Calculations on a substitutional Cu impurity at the Co site (Cu_Co) in orthorhombic cobalt ditelluride (#58) (1/8 substitution) with PBE yield a lattice constant a of 5.359 Å, a lattice constant b of 6.348 Å, a lattice constant c of 3.941 Å, a mean distance from the doped site to its 6 nearest neighbours of 2.696 Å and a change in volume per atom of 1.650 %.
Calculations on HfZrNbN3 (#44) with r2SCAN yield a formation energy of -1.67 eV per atom.
Calculations on the (10-10) face of WZ aluminum arsenide (17.4 Å thick) with LDA yield an ionization potential of 5.40 eV. Experimentally, AlAs (F-43m) has an ionisation energy of 6 eV.
Calculations on a (100)-oriented slab of tin dioxide (thickness ≈ 11 Å, S substituted for the outermost O) with r2SCAN yield a work function of 5.79 eV.